{"compound": "InGaZnO₄ (amorphous, quench rate = 270 K/ps)", "system": "O atom (neighbours Ga at 1.81 Å (which has 4 O), Ga at 1.82 Å (4 O), Zn at 2.00 Å (4 O); 2.37 Å from the defect) at an O vacancy (charge +2; the missing O was bonded to 1 In, 1 Ga and 1 Zn; nearest metals Zn at 2.0 Å, In at 2.3 Å, Ga at 2.5 Å, Zn at 3.1 Å and In at 3.3 Å)", "method": "r2SCAN meta-GGA", "remark": "such values missed their lab check; a learned potential made the glass", "C_Q(¹⁷O) [MHz]": 5.09, "quadrupolar asymmetry": 0.51}